DFT results

Crystal; Space group; Case; Method; Remark; Density of electronic states g(E) within roughly 0.4 eV on either side of the Fermi level [states/eV per atom]
Au3In4; I-43d; neutral In vacancy, 28-atom cell; r2SCAN+SOC; doubtful; 0.309